When the H_i-Al_Hf associate in hafnium zirconate (HfZrO4) in Pc, No. 7 (polar orthorhombic phase, Hf and Zr in alternate (001) planes, charge -1, spin 1/2, about C1 symmetry, nucleus: Zr with 7 O at 2.07 to 2.25 Å, 3.54 Å from the atom with the most spin) is calculated with PBEsol on HSE06 geometries (remark: hardly checked against measurements for such a metal; this charge is never the stable one; the orbital term is left out, and may be large; the isotropic part lacks core polarization), the axial ⁹¹Zr hyperfine coupling b (A∥ = a + 2b) is 1.95 MHz.

When the Sc_Zr-Ge_Zr associate in monoclinic zirconium(IV) oxide in P2_1/c, No. 14 (charge 0, spin 1/2, about C1 symmetry, nucleus: Zr with 7 O at 2.04 to 2.29 Å, 6.73 Å from the atom with the most spin) is calculated with PBEsol on HSE06 geometries (remark: a lower, rearranged state exists; the isotropic part lacks core polarization), the axial ⁹¹Zr hyperfine coupling b (A∥ = a + 2b) is -0.38 MHz.